Computed values

Q: What does DFT-PBEsol give for Nb<sub>4</sub>VC<sub>2</sub>N<sub>3</sub> (space group #8) (-3% biaxial strain in the (001) plane)?
A: The maximum distance from V to its first-shell neighbors is 2.292 Å and the out-of-plane strain ε<sub>⊥</sub> for the (001) orientation is 2.214 %.

Task: estimate the DFT (LDA) result for HfTi<sub>2</sub>VO<sub>8</sub> (space group #65) (+0.8% biaxial strain in the (010) plane).
Answer: maximum distance from V to its first-shell neighbors 1.952 Å and out-of-plane strain ε<sub>⊥</sub> for the (010) orientation -0.272 %

Q: What does DFT (r2SCAN) give for Hf<sub>2</sub>TiVO<sub>8</sub> (space group #8) (+2% biaxial strain in the (100) plane)?
A: The maximum distance from V to its first-shell neighbors is 2.192 Å and the out-of-plane strain ε<sub>⊥</sub> for the (100) orientation is -1.763 %.

Q: What does DFT-PBEsol give for Ti<sub>3</sub>VO<sub>8</sub> (space group #8) (-1% biaxial strain in the (001) plane)?
A: The maximum distance from V to its first-shell neighbors is 2.100 Å and the out-of-plane strain ε<sub>⊥</sub> for the (001) orientation is 0.853 %.